DFT results

SOGGA gives HfPt2In (space group P4/mmm) a volume of 17.7 Å³/atom.
DFT (r2SCAN) predicts that ordered Cd0.25Hg0.75Te (space group R3m) (remark: without LO-TO splitting) has a highest zone-center phonon frequency of 146 cm-1.
DFT (LDA) gives RbK2F3 (space group Immm) a formation energy of -2.98 eV/atom.
DFT (PBEsol) predicts that Ti4RhPd (space group P4/mmm) has a density of states within about 0.2 eV of the Fermi level of 0.680 states/eV per atom.